First-principles data

According to SevenNet-l3i5 (machine-learned potential), Pb2SnSTe2(11-20) surface [P-3m1] (8.8 Å thick film) has an E_surf of 0.20 J/m2. According to DFT-r2SCAN, a neutral arsenic vacancy defect (site 7 of 7) in Ga3Al5PAs7 [Pm] (32-atom host supercell) has a max. atomic spin moment ms of 0.138 μ_B. At the HISS level, Fr2PtH2(100) surface [I4/mmm] (8.8 Å thick film) (remark: doubtful: it includes the strain energy of another functional's geometry) shows an E_surf of 0.36 J/m2. At the DFT-PBEsol level, a neutral Hf vacancy in HfS2 [Fd-3m] (24-atom cell, S-rich) (remark: doubtful: the cell, or its vacuum, may be too small for this result) shows a defect formation energy of 2.65 eV. At the PET-OMat-S (machine-learned potential) level, a neutral vanadium vacancy defect (next to 8 V) in V3Ru [Fm-3m] (Ru-rich limit, 32-atom supercell) shows a defect formation energy of 1.91 eV. At the DFT-r2SCAN level, the (110) surface of half-Heusler VRuSb [F-43m] (12.7 Å film) shows a nearest-neighbor distance averaged over all atoms of 2.469 angstrom, a vertical distance between the film's topmost and bottommost nuclei of 11.18 angstrom and a shortest nearest-neighbor distance of 2.272 angstrom. According to MGGAC, Cd2HgS2Te(100) surface [Imm2] (12.9 Å thick film) has an IP of 6.09 eV. According to SOGGA, Cu2B2S2TeSe [C2] has an electron band mass of 0.42 m_e. At the DFT-HSE06 level, Cd2HgZn2S5 [Cm] shows an excess enthalpy over a mechanical mixture of Cm Hg3Zn2S5 and Cm Cd3Zn2S5 of 0.145 meV per atom. At the mBEEF level, Ca3Ni2Ga4 [C2/m] (remark: doubtful: it includes the strain energy of another functional's geometry) shows a formation energy from the elements of -0.47 eV/atom. According to BEEF-vdW, a manganese-for-chromium substitution in CrOF3 (chromium oxide trifluoride) [P41] (1 of 8 replaced) has a computed gap between the highest occupied and lowest unoccupied levels of 0.308 eV. According to EAM (force field), TiAuAl(11-20) surface [P-6m2] (10.9 Å thick film) has an E_surf of 0.97 J/m2. At the DFT-HSE06 level, a tantalum-for-niobium substitution (7-fold site) in Nb3B4 [C2/m] (1 of 15 replaced) shows a density of states within about 0.4 eV of the Fermi energy of 0.248 states/eV per atom. According to SevenNet-0 (machine-learned potential), a neutral native oxygen interstitial in Sn2GeSiO8 [Imm2] (36-atom supercell, referenced to the pure elements) has a defect formation energy of 1.78 eV. At the DFT-HSE06 level, CsRbHg3Sn2S8 [P1] (remark: doubtful: it relaxed to a cell whose proportions differ from the given one's by over 8%) shows a Voigt–Reuss–Hill shear modulus of 3.60 GPa, an aggregate Young's modulus Y (VRH) of 9.03 GPa, an excess enthalpy over a mechanical mixture of P-1 Cs2Hg3Sn2S8 and P-1 Rb2Hg3Sn2S8 of 0.515 meV per atom, a VRH Poisson's ratio of 0.253, a longitudinal wave velocity of the polycrystalline aggregate of 1.552 km/s and an aggregate shear-wave velocity VS of 0.892 km/s. At the DFT-PBEsol level, a calcium-for-nickel substitution in Ni3In [Pm-3m] (1 of 24 replaced) shows a substitution energy of 0.92 eV.